Computed values

Sr₂TaO₃N (I4mm) by r²SCANh => theoretical direct gap Eg^dir 2.83 eV, theoretical band-gap energy (incl. SOC) 2.57 eV, mass density 6.75 g cm⁻³, energy relative to competing phases 67 meV/atom
Rb₂PtAs₂ (Cmcm) by hybrid DFT (HSE06) => theoretical direct gap Eg^dir 1.28 eV
Li₅CuO₄ (P1̄) by hybrid DFT (HSE06) => theoretical direct gap Eg^dir 2.83 eV
LiCrVO4F (P-1) by PBE+U => theoretical direct gap Eg^dir 2.23 eV